Computed values

monoclinic zirconium oxide, Sr–Cl complex (Sr_Zr–Cl_O), charge -2, spin 1/2, on the O site with 3 Zr at a mean 2.09 Å, about C1 symmetry, nucleus: Zr with 7 O at 2.05 to 2.27 Å, 5.57 Å from the atom with the most spin; PBEsol on HSE06 geometries; net spin on the atom (in its Voronoi cell): 0.007 electrons
zinc-blende gallium(III) phosphide, P-on-Ga antisite defect, charge +1, spin 1/2, about C3v symmetry, nucleus: Ga with 4 P at 2.34 to 2.36 Å, 2.34 Å from the atom with the most spin, mean of 3 alike; r2SCAN on HSE06 geometries; net spin on the atom (in its Voronoi cell): 0.010 electrons
HfO2 (Pca21), Sc on Hf's site, charge 0, spin 1/2, about C1 symmetry, nucleus: Hf with 7 O at 2.03 to 2.24 Å, 2.24 Å from the atom with the most spin; PBEsol on HSE06 geometries (remark: a lower, rearranged state exists; the electron may be partly the host's own); net spin on the atom (in its Voronoi cell): -0.007 electrons
4H-carborundum (P6₃mc), Si–Mg complex (Si_C–Mg_Si), 4H polytype, charge +3, spin 1/2, on the quasi-cubic site of C and the quasi-cubic site of Si, about Cs symmetry, nucleus: Si with 4 C at 1.86 to 1.89 Å, 2.86 Å from the atom with the most spin, mean of 3 alike; HSE06; net spin on the atom (in its Voronoi cell): 0.016 electrons; net s spin on the atom (in its PAW sphere): 0.002 electrons; net p spin on the atom (in its PAW sphere): 0.004 electrons; net d spin on the atom (in its PAW sphere): 0.004 electrons